Calculations on HgTaS2 (P-6m2) with DFT (r2SCAN) yield a volume of 21.9 Å³/atom.